Simulation summary

CsKTeCl6 (F-43m) by PBE => m_e* 0.67 m_e
ordered GeS₀.₅Te₀.₅ (Pm), +0.8% (100) biaxial strain by SCAN => m_e* 0.28 m_e